## gallium sulfide (GaS), atomically thin sheet, at the lattice parameters of GaSe
DFT-PBEsol results
remark: without LO-TO splitting
highest zone-center phonon frequency: 329 cm⁻¹

## Ga2NP in P-4m2, -2.4% uniaxial strain along [100]
optB88-vdW results
energy relative to the unstrained cell: 5.446 meV/atom
uniaxial stress, positive in tension: -4.567 GPa

## Zr2InC MAX phase in P63/mmc, -3% biaxial strain in the (0001) plane
DFT-r2SCAN results
calculated band gap: 0.0 eV

## GeO4Zr in P-4m2
vdW-DF-cx results
remark: doubtful
hole mass (harmonic mean over directions): 1.504 m_e

## cobalt hafnium niobium silicide (Co4HfNbSi4) in Cmmm
DFT-PBE results
density of states within about 0.2 eV of the Fermi level: 0.498 states/eV per atom

## Co3Cu4Pt in P3m1, +2.4% biaxial strain in the (0001) plane
WC results
density of states within about 0.2 eV of the Fermi level: 0.662 states/eV per atom
spin polarisation near the Fermi level: -49.44 %
largest spin moment on one atom: 1.661 μB

## VWSi4 in C2/m
SCAN results
calculated band gap: 0.0 eV

## AlAs2Ga2P in Imm2, biaxially strained by +0.5% in the (001) plane
DFT-PBE results
remark: doubtful
static dielectric constant: 14